SnPbMg2Se2Te2 in P3m1, trigonal, -3% (0001) biaxial strain by WC → electron band mass 0.38 m_e
GeSi5 in P2/c, monoclinic, +2% (001) biaxial strain by GFN1-xTB (tight binding) (remark: doubtful: the gap is so narrow that the bands may be inverted) → electron band mass 0.31 m_e